When Cs2CaMnF6 (Fm-3m) is calculated with PBEsol+DMFT, the largest screened d-shell local moment in the paramagnetic phase is 4.921 Bohr magnetons and the maximum instantaneous local moment of a d shell is 4.929 Bohr magnetons.
When a (001)-oriented ZrCo4Ge6 surface (I-42m) (t_film = 12.8 Å) is calculated with DFT-PBEsol, the WF is 4.98 eV.
When Nb substituting for Hf in MnHfF6 (Fm-3m) (site fraction 1/4) is calculated with DFT-HSE06 (remark: doubtful: it includes the strain energy of another functional's geometry), the substitution energy is 4.28 eV.
We ran MACE-MPA-0+D3(BJ) (machine-learned potential) on a sheet of InAlCl6 (C2) (layer count 2) and found that its cleavage energy Ecl is 0.20 J m⁻².
We ran DFT-HSE06 on Hf substituting for Zr (site 1 of 2) in ZrCo3B2 (R-3m) (site fraction 1/6) and found that its N(E) within ~0.4 eV of EF is 0.282 states/eV per atom.
When a (010) film of SrNiF4 (thickness ≈ 7 Å, indices referred to the ordered cell) is calculated with DFT-r2SCAN (remark: not the ground state), the magnetization M is 0.33 μB per atom.
We ran mTASK on a (010)-oriented AgAl3 surface (Pmmn) (t_film = 4.0 Å) (remark: doubtful) and found that its N(E) within ~0.2 eV of EF is 0.451 states/eV per atom.
We ran rev-vdW-DF2 on Cd substituting for Pt in fluorite-type PtSn2 (site fraction 1/8) (remark: doubtful: it includes the strain energy of another functional's geometry) and found that its substitution energy is 1.70 eV.
When W substituting for Zr in Zr2InN (P63/mmc) (1 in 16) is calculated with DFT-r2SCAN, the substitution energy is 3.11 eV.
We ran DFT-HSE06 on a neutral vanadium vacancy defect in GeCr2VSe6 (R3) (pure-element reservoirs, 40-atom supercell) (remark: doubtful: it includes the strain energy of another functional's geometry) and found that its formation enthalpy is 3.04 eV.
When a (110)-oriented CuAuSn surface (F-43m) (t_film = 6.4 Å) is calculated with DFT-PBEsol, the WF is 4.52 eV.
We ran EV93 on a neutral Ge vacancy in Sr3AuIn3Ge2 (P31m) (27-atom cell) and found that its N(E) within ~0.4 eV of EF is 0.287 states/eV per atom.
We ran DFT-HSE06 on Cs2Ga2As2O (C2/m) and found that its theoretical band-gap energy is 1.71 eV.
When a (100)-oriented Mg5Au3 surface (I4/mcm) (t_film = 10.6 Å) is calculated with DFT-HSE06, the theoretical band-gap energy is 0.00 eV.
We ran MACE-MPA-0 (machine-learned potential) on Ca2NBr (calcium nitride bromide) (R-3m) and found that its cell volume per atom is 20.6 Å^3/atom.
We ran SevenNet-l3i5 (machine-learned potential) on P substituting for O (site 2 of 4) in SrCaRu2O6 (Amm2) (site fraction 1/18) and found that its substitution energy is 4.25 eV.